Calculated properties

According to PET-OMat-S (machine-learned potential), anti-NiAs-type niobium mononitride (under biaxial strain of +2% in the (0001) plane) has a strain energy per atom of 17.10 meV atom⁻¹ and an average in-plane normal stress (+ tensile, − compressive) of 12.12 GPa. According to SevenNet-0 (machine-learned potential), 3R-CuRhO2 ((0001) in-plane biaxial strain of +3%, no out-of-plane cell relaxation) has a strain energy per atom of 19.78 meV atom⁻¹ and an average in-plane normal stress (+ tensile, − compressive) of 8.079 GPa. At the PET-OMAD-S (machine-learned potential) level, MnP-type PtGe [Pnma] (-2% uniaxial strain along [010]) shows a strain energy per atom of 1.854 meV atom⁻¹ and an axial stress under uniaxial loading (tensile positive) of -1.816 GPa. According to PBE+D3, a sheet of Mg1 O2 Pb1 (isotropic in-plane strain of -1.5%) has a strain energy per atom of 4.891 meV atom⁻¹ and a mean normal membrane stress (tension positive) of -1.366 N/m. According to PET-OMat-S (machine-learned potential), Ag2 Al3 [P-3m1, no. 164] (uniaxial strain ε = -4.5% along [0001]) has a strain energy per atom of 13.11 meV atom⁻¹ and an axial stress under uniaxial loading (tensile positive) of -5.348 GPa. At the DFT (PBEsol) level, As4 Ge1 Rb2 Zn3 [C222, no. 21] (under biaxial strain of +1% in the (001) plane) shows a strain energy per atom of 0.503 meV atom⁻¹ and an average in-plane normal stress (+ tensile, − compressive) of 0.421 GPa. According to PET-OMat-S (machine-learned potential), C1 N1 Ti2 [R-3m, no. 166] ((0001) in-plane biaxial strain of +2.25%, no out-of-plane cell relaxation) has a strain energy per atom of 18.48 meV atom⁻¹ and an average in-plane normal stress (+ tensile, − compressive) of 12.90 GPa. According to DFT (PBE), Cr3Si-type V3As (under biaxial strain of +0.5% in the (110) plane) has a strain energy per atom of 0.670 meV atom⁻¹ and an average in-plane normal stress (+ tensile, − compressive) of 1.701 GPa. At the PET-OMAD-S (machine-learned potential) level, CoNi3Si8 [Pmmm] (+1% biaxial strain in the (001) plane) shows a strain energy per atom of 2.158 meV atom⁻¹ and an average in-plane normal stress (+ tensile, − compressive) of 2.650 GPa. According to DFT-LDA, In4 O4 S1 Se1 [P-6m2, no. 187] ((0001) in-plane biaxial strain of +1%, no out-of-plane cell relaxation) has a strain energy per atom of 2.485 meV atom⁻¹ and an average in-plane normal stress (+ tensile, − compressive) of 2.908 GPa. According to DFT-LDA, a sheet of S1 Se1 Sn1 (isotropic in-plane strain of +3%) has a strain energy per atom of 19.31 meV atom⁻¹ and a mean normal membrane stress (tension positive) of 2.365 N/m. According to DFT (PBEsol), N2 Sc1 Y1 [P4/mmm, no. 123] (sheared by +1.8% between the [001] and [110] axes) has a strain energy per atom of 1.818 meV atom⁻¹ and a shear stress σ_s of 2.538 GPa. According to SevenNet-l3i5 (machine-learned potential), zinc(II) sulfide [P6_3mc, no. 186] (under biaxial strain of +2% in the (0001) plane) has a strain energy per atom of 6.783 meV atom⁻¹ and an average in-plane normal stress (+ tensile, − compressive) of 2.613 GPa. According to DFT (PBEsol), Al1 As3 In2 [I-4m2, no. 119] (uniaxial strain ε = -1% along [110]) has a strain energy per atom of 0.452 meV atom⁻¹ and an axial stress under uniaxial loading (tensile positive) of -0.536 GPa. According to DFT (PBE), β-TaNO (-3.6% strain along the [001] axis, no transverse cell relaxation) has a strain energy per atom of 21.57 meV atom⁻¹ and an axial stress under uniaxial loading (tensile positive) of -17.63 GPa. According to rigid-ion Morse (force field), NiO [Fm-3m] (+1.6% biaxial strain in the (110) plane) (remark: not the ground state) has a strain energy per atom of 5.490 meV atom⁻¹ and an average in-plane normal stress (+ tensile, − compressive) of 5.845 GPa. At the DFT (PBEsol) level, Al1 Ga2 In3 N6 [P3m1, no. 156] (uniaxial strain ε = +1.5% along [11-20]) shows a strain energy per atom of 1.705 meV atom⁻¹ and an axial stress under uniaxial loading (tensile positive) of 2.832 GPa. According to DFT (PBEsol), Ga6AlAs6Sb [Cm] (-1.6% biaxial strain in the (001) plane) (remark: doubtful) has a strain energy per atom of 4.939 meV atom⁻¹. According to MACE-MPA-0 (machine-learned potential), Ga1 In1 Mg3 O6 [R3m, no. 160] (-4.5% strain along the [0001] axis, no transverse cell relaxation) has a strain energy per atom of 16.82 meV atom⁻¹ and an axial stress under uniaxial loading (tensile positive) of -9.923 GPa. At the PET-OMat-S+D3(BJ) (machine-learned potential) level, ordered SnS0.5Se1.5 [P3m1, no. 156] (under biaxial strain of +2% in the (0001) plane) shows a strain energy per atom of 5.625 meV atom⁻¹ and an average in-plane normal stress (+ tensile, − compressive) of 1.824 GPa. At the SevenNet-l3i5 (machine-learned potential) level, Mo1 Si4 Zr1 [P2, no. 3] (uniaxial strain ε = -0.8% along [001]) shows a strain energy per atom of 0.443 meV atom⁻¹ and an axial stress under uniaxial loading (tensile positive) of -1.206 GPa. At the TPSS level, ordered In0.5Al0.5Sb [P-4m2, no. 115] ((001) in-plane biaxial strain of -2.25%, no out-of-plane cell relaxation) shows a strain energy per atom of 11.88 meV atom⁻¹ and an average in-plane normal stress (+ tensile, − compressive) of -2.555 GPa. According to MACE-MPA-0+D3(BJ) (machine-learned potential), potassium nonachlorodimolybdate(III) [P6_3/mmc, no. 194] ((0001) in-plane biaxial strain of +3.6%, no out-of-plane cell relaxation) has a strain energy per atom of 7.882 meV atom⁻¹ and an average in-plane normal stress (+ tensile, − compressive) of 1.211 GPa. According to MACE-MPA-0 (machine-learned potential), Fe1 Mn1 Ni5 Pt1 [P4/mmm, no. 123] (under biaxial strain of -1.5% in the (100) plane) has a strain energy per atom of 4.880 meV atom⁻¹ and an average in-plane normal stress (+ tensile, − compressive) of -4.497 GPa.